PbMg2I6 (0001) surface (P-3m1) by r2SCAN+rVV10 → surface energy 0.1 J/m²
PbCdI4 (40-1) surface (C2/m) by r2SCAN+rVV10 → surface energy 0.2 J/m²
LiBaPdGe (100) surface (P2_1/m) by DFT-PBE → surface energy 0.5 J/m²
AcInTe2 (111) surface (Fm-3m) by r2SCAN+rVV10 → surface energy 0.5 J/m²
AcAlSi (100) surface (Imma) by DFT-r2SCAN → surface energy 1.0 J/m²
HgTiTe2 (0001) surface (P6_3/mmc) by DFT-r2SCAN → surface energy 0.1 J/m²
molybdenum dinitride (10-13) surface (P-6m2) by r2SCAN+rVV10 (remark: may be polar) → surface energy 2.8 J/m²
Ba2Pt (331) surface (Fm-3m) by DFT-PBE → surface energy 0.4 J/m²
NaBaP (P-62m), (11-20) surface by r2SCAN+rVV10 (remark: may be polar) → surface energy 0.8 J/m²
Heusler Rh2ZrSn (331) surface (Fm-3m) by DFT-r2SCAN → surface energy 1.5 J/m²
HfPt3 (P63/mmc), (10-13) surface by DFT-r2SCAN → surface energy 2.1 J/m²
LaRhSi (P213), (210) surface by DFT-r2SCAN → surface energy 1.3 J/m²
ThCuSi (0001) surface (P6_3/mmc) by DFT-r2SCAN → surface energy 1.8 J/m²
CaCu5-type ThIr5 (10-10) surface by r2SCAN+rVV10 → surface energy 2.4 J/m²
La2Ni2In (130) surface (Cmmm), spin-paired calculation by DFT-r2SCAN → surface energy 1.0 J/m²
marcasite iron disulfide (210) surface (Pnnm), spin-paired calculation by r2SCAN+rVV10 (remark: may be polar) → surface energy 1.8 J/m²
RbLaPt4 (F-43m), (100) surface by r2SCAN+rVV10 → surface energy 1.0 J/m²
BaSeS (111) surface (Cc) by r2SCAN+rVV10 → surface energy 0.4 J/m²
SrMo2N3 (0001) surface (P-6m2), alternate slab termination by r2SCAN+rVV10 → surface energy 3.6 J/m²
CsOs4P3 (001) surface (P4/mmm) by DFT-PBE → surface energy 0.3 J/m²
LaIrZnGeSb (112) surface (P4/nmm) by DFT-r2SCAN → surface energy 0.9 J/m²
TmCuS2 (11-1) surface (P2/m) by DFT-r2SCAN → surface energy 0.5 J/m²
Cu2CdI4 (110) surface (I-42m) by r2SCAN+rVV10 → surface energy 0.3 J/m²
ZnAl2Ir2O7 (0001) surface (R3m) by DFT-r2SCAN (remark: may be polar) → surface energy 1.6 J/m²
Sc3AlH (100) surface (Pm-3m) by r2SCAN+rVV10 → surface energy 1.4 J/m²
Ca6AlSbO2 (102) surface (P4/mmm) by DFT-r2SCAN → surface energy 0.9 J/m²
La3Si2 (201) surface (P4/mbm) by DFT-PBE → surface energy 0.9 J/m²
K2BiTaO6 (210) surface (Fm-3m) by r2SCAN+rVV10 → surface energy 1.0 J/m²
ThBi (211) surface (Pm-3m) by DFT-PBE → surface energy 0.8 J/m²
Li2CeN2 (01-11) surface (P-3m1) by r2SCAN+rVV10 → surface energy 0.9 J/m²
Ba3Au2Al2 (001) surface (Immm) by DFT-r2SCAN → surface energy 0.3 J/m²
Li2BaO2 (210) surface (Pnma) by DFT-r2SCAN → surface energy 0.7 J/m²